| crystal | space group | system | theory | result |
|---|---|---|---|---|
| molybdenum phosphide (MoP) | P3m1, No. 156 | W at the Mo position, sublattice concentration 1/18 | r2SCAN+SOC | density of states within about 0.4 eV of the Fermi energy 0.392 states/eV per atom |
| Heusler Co2FeSi | - | Zn at the Fe position, sublattice concentration 1/8 | PBEsol+SOC | density of states within about 0.4 eV of the Fermi energy 0.976 states/eV per atom; net magnetic moment of the simulation cell (spin only) 38.45 μB; maximum site-projected spin moment 2.718 μB; magnitude of the largest atomic orbital magnetic moment 0.074 μB |
| MgPt7 | Fm-3m, No. 225 | - | HSE06 | density of states within about 0.4 eV of the Fermi energy 0.831 states/eV per atom |
| ZrNi2Al5 | I4/mmm, No. 139 | - | optB86b-vdW | density of states within about 0.4 eV of the Fermi energy 0.314 states/eV per atom |